| compound | space group | system | theory | remark | result |
|---|---|---|---|---|---|
| solid C15H39N4SbSi3 (SMILES C[Si](C)(C)[N]1CCN2CC[N]([Si](C)(C)C)[Sb]1[N]([Si](C)(C)C)CC2) | - | R-3 molecular crystal with 2 formula units in the primitive unit cell | rev-vdW-DF2 | this method missed its lab check on differences between like compounds | change in zero-point vibrational energy (ZPVE) upon sublimation -3.3 kJ/mol |
| ditungsten carbide (W2C) | #162 | vacancy-assisted Mn migration, substitutional on the W site, paired with V_W | PBEsol on r2SCAN geometries | the same calculation in r2SCAN missed its lab check; a lower path may be missing | activation energy for diffusion with a frozen-in vacancy concentration 2.47 eV |
| Ir(acac)3* ⟶ Ir(acac)2* + acac* over Ir(111) at a precoverage of 3.7 CH3 nm⁻² | - | 1.61 nm² cell, acac: acetylacetonate | optB88-vdW//rev-vdW-DF2 | the same calculation in rev-vdW-DF2 missed its lab check on clean surfaces' barriers; DFT didn't follow the whole path | E_a from the adsorbed reactant 1.43 eV |
| amorphous oxide of In and Ga in the atomic ratio 1:5 | - | O atom (bonded to 2 Ga at 1.78 to 1.79 Å), quenched structure 6, no defects | HSE06 on r2SCAN geometries | such values missed their lab check; a learned potential made the glass | C_Q(¹⁷O) -5.04 MHz |
| 4H-silicon carbide | - | B-for-Si substitution paired with a C-on-Si antisite defect, 4H polytype, charge 0, spin 1/2, on the quasi-cubic site of Si and the quasi-cubic site of Si, about C1 symmetry, nucleus: Si with 4 C at 1.88 to 1.92 Å, 4.31 Å from the atom with the most spin | DFT-HSE06 | the isotropic part lacks core polarization | ²⁹Si isotropic hyperfine coupling constant -16.4 MHz; ²⁹Si anisotropic hyperfine parameter b (with A∥ = a + 2b) -2.56 MHz |
| reaction Zr(CH3O)(MeCp)2(CH3)(g) + 3 Al(CH3)3(g) → ZrAl3(s) + 11/3 cyclo[C(CH2)CHCHCHCH](g) + CO(g) + 25/2 H2(g) | - | - | optB88-vdW//rev-vdW-DF2 | this method missed its lab check, putting depositions too far uphill | electronic contribution to the reaction energy 12.75 eV; free energy of reaction, ΔG_r, at 200 °C and a partial pressure of 1 bar for each gas 3.72 eV; free energy of reaction, ΔG_r, at 300 °C and a partial pressure of 1 bar for each gas 2.31 eV; free energy of reaction, ΔG_r, at 400 °C and a partial pressure of 1 bar for each gas 0.88 eV |
| wurtzite Al0.75Sc0.25N(0001) film sandwiched between two V(110) electrodes under short-circuit boundary conditions | - | 8 cation planes thick, ordered alloy with zigzag chains of the rarer cation, bcc V strained to fit the film, single domain, planes counted from the interface that the polarization points away from | r2SCAN+rVV10 | not checked against measurements; the electrode is strained by up to 5.3%; an interface reacted | Bader charge averaged over the cations in cation plane 7 2.12 e; Bader charge averaged over the cations in cation plane 8 1.41 e |
| Au_Si point defect near the Si4O5N2/Si(001) interface | - | 3.4 Å deep in Si, measured from interface 1 | DFT-HSE06 | one site in one model; one charge is only metastable | trap energy E_T − E_V for the -1/-2 transition, referenced to the Si valence band 1.26 eV |
| atomic Si adsorbed on Si-terminated PtSi(011) (axes b < a < c) precovered with 15.8 Si per nm² | - | 1.58 nm² cell | rev-vdW-DF2 | the search may have missed a lower arrangement of the layer | shortest Si-Si bond length at the adsorbate/surface interface 2.40 Å |
| additional He atom in a-Ti35Si22N43 | - | mean across supercells, quantum tunneling not included | PBEsol + harmonic transition-state theory on rescaled r2SCAN geometries and vibrations | not checked against measurements; the glass itself settled at a site, which makes this unsure; a most stable site has a host atom moved to another place, and a lower one may have been missed; for H in metallic glasses such barriers are mostly above the measured ones; leaves out a cell whose lowest site has an imaginary mode; a learned potential made the glass; may be off by several orders of magnitude | log₁₀[D(25 °C)/(m²/s)] -41.6; log₁₀[D(100 °C)/(m²/s)] -34.6; log₁₀[D(400 °C)/(m²/s)] -22.2 |
| the gas-phase protolysis Hf(NH2)F3 + NH3 → Hf(NH2)2F2 + HF | - | - | r2SCAN-D4//ωB97X-D3(BJ) | the same calculation in ωB97M-V missed its lab check on transition metals' reaction enthalpies | ΔH of reaction at 298 K 116.3 kJ/mol |
| CH3CH(CH3)OH* → CH3CH(CH3)O* + H* on Ru(0001) precovered with 2.9 tmm nm⁻² | - | 1.02 nm² cell, tmm: trimethylenemethane | RPBE//rev-vdW-DF2 | the reactant is unbound in this method, so this means little | E_a from the adsorbed reactant 2.27 eV |